Computed values

one Ti adatom on free-standing monolayer h-BN with a four-atom hole (one N and its three neighbours) whose 6 rim atoms each carry one H, transition-state structure for through-plane migration across the sheet
functional: r²SCAN+rVV10
closest Ti–H distance: 2.24 angstrom